compound & symmetry & case & theory & volume change on inserting one F atom [Å3] & change in total magnetization of the cell upon insertion of one F atom [μB] \\
\hline
orthorhombic Ni$_{5}$La$_{9}$O$_{19}$ & Fmm2 & fluorine interstitial defect & r²SCAN+U & -3.6 & 0.54 \\